monoclinic TlNiFe2Cl8 (space group Cm, #8) | r2SCAN+U+rVV10 shifted to the HSE06 gap | static refractive index n(0): 1.95 | electronic dielectric constant: 3.78 | real refractive index (589 nm): 2.01 | static electronic birefringence: 0.063 | 589 nm birefringence: 0.051 | absorption threshold for vertical transitions at α = 1 μm⁻¹: 1.66 eV
RbTcF8 (space group P4/nmm) | r2SCAN shifted to the HSE06 gap | static refractive index n(0): 1.79 | electronic dielectric constant: 3.22 | real refractive index (589 nm): 1.86 | static electronic birefringence: 0.046 | 589 nm birefringence: 0.037 | absorption threshold for vertical transitions at α = 1 μm⁻¹: 2.99 eV